DFT results

At the r2SCAN+rVV10 level, the reaction O-SiMe2(NMe2)* + N2H4 → O-SiMe2(NHNH2)* + HNMe2 (co-reactant's ligand exchange; following O-H* + SiMe2(NMe2)2 → O-SiMe2(NMe2)* + HNMe2; the grafted Si is bonded to one O of the surface) on α-cristobalite SiO2(101) with 4.9 single silanols per nm² (1.63 nm² cell) (remark: not checked against measurements) shows an adsorption energy before reaction (negative if bound) of -0.88 eV, a ΔE_rxn from the separated reactants to the separated products of 0.24 eV, an E(separated products, best site found) − E(separated reactants) of -0.11 eV, an energy change from separated reactants to products still adsorbed on the surface of -0.15 eV and a product desorption energy of 0.38 eV.

At the HSE06-D3(BJ)//r2SCAN+rVV10 with a ωB97M-V cluster correction level, the reaction Si-H* + TiCl4 → Si-TiCl3* + HCl (ligand exchange on a hydrogen-ended surface) on Si0.5Ge0.5(100)-(2×1):H surface (one H per dimer atom) (1.22 nm² cell) (remark: not checked against measurements; one random arrangement of the alloy) shows an adsorption energy before reaction (negative if bound) of -0.56 eV, a ΔE_rxn from the separated reactants to the separated products of 0.80 eV, an energy change from separated reactants to products still adsorbed on the surface of 0.60 eV and a product desorption energy of 0.21 eV.

At the RPBE//r2SCAN+rVV10 level, the reaction Ga(CH3)3(g) → Ga(CH3)2* + CH3* (dissociative adsorption) at two atoms of one trimer (bare As and bare As) on clean GaAs(111)B-2×2 (1.66 nm² cell) (remark: not checked against measurements) shows an adsorption energy before reaction (negative if bound) of 0.27 eV and an energy of the product at the best site found, relative to the separated reactants of 0.22 eV.

According to HSE06-D3(BJ)//r2SCAN+rVV10, the reaction GeH3C4H9(g) → GeH2C4H9* + H* (dissociative adsorption) at two bonded surface atoms (bare Ge and bare Ge) on otherwise H-passivated Ge(110) surface (1.36 nm² cell) (remark: not checked against measurements) has an adsorption energy before reaction (negative if bound) of -0.76 eV and a reaction energy relative to the separated reactants of -2.09 eV.

At the RPBE//r2SCAN+rVV10 level, the etch step (*O)2(*SiF)SiF + HF(g) → (*O)(*SiF)SiF2 + *OH (HF breaking the Si-O back bond; O inserted in two of its back bonds) on silicon (100) surface in the 2×1 reconstruction with one fluorine atom at each end of every dimer (1.18 nm² cell) (remark: not checked against measurements) shows a reactant adsorption energy (negative if bound) of 0.09 eV and a reaction energy from separated reactants to product of -0.22 eV.

According to rev-vdW-DF2//r2SCAN+rVV10, the reaction GaCl3(g) → GaCl2* + Cl* (dissociative adsorption; GaCl2 goes to the P atom and Cl to the In atom) at the two atoms of one dimer (bare In and bare P) on clean InP(001) with the (2×4) mixed-dimer reconstruction (2.77 nm² cell) (remark: not checked against measurements) has an adsorption energy before reaction (negative if bound) of -1.83 eV and a reaction energy relative to the separated reactants of -1.49 eV.

At the ωB97M-V//r2SCAN+rVV10 level, the reaction O-GaEt2* + H2O → O-GaEt(OH)* + C2H6 (co-reactant's ligand exchange; following O-H* + GaEt3 → O-GaEt2* + C2H6; the grafted Ga is bonded to one O and one OH of the surface) on OH-covered wurtzite ZnO(0001) with 5.6 bridging OH groups per nm² (1.08 nm² cell) (remark: not checked against measurements; the polar slab has an unscreened field) shows an adsorption energy before reaction (negative if bound) of -1.31 eV, a ΔE_rxn from the separated reactants to the separated products of -0.97 eV, an E(separated products, best site found) − E(separated reactants) of -1.16 eV, an energy change from separated reactants to products still adsorbed on the surface of -1.33 eV and a product desorption energy of 0.36 eV.

At the RPBE//r2SCAN+rVV10 level, the etch step *TiF2 + HF(g) → *TiF2-F + H (on 1 O) (HF splitting its H-F bond; once the site has reacted with 2 HF) on pristine TiO2-terminated (001) facet of SrTiO3 in its tetragonal phase (1.21 nm² cell) (remark: not checked against measurements; the reference surface relaxed to a lower form) shows an adsorption energy before reaction (negative if bound) of -0.17 eV.